{"compound": "the reaction SiH2Br2* → SiH2Br* + Br* on Si-terminated HfSi(210) (axes b < c < a)", "method": "rev-vdW-DF2", "remark": "it probably has a faster way to split", "d(Br–Si) at the transition state for the bond being cleaved [angstrom]": 2.78, "magnitude of the TS imaginary frequency with the slab atoms held fixed [cm⁻¹]": 95, "transition-state net Bader charge of the adsorbate [e]": -0.92, "ΔE_ZPE‡ for the forward reaction [eV]": -0.03}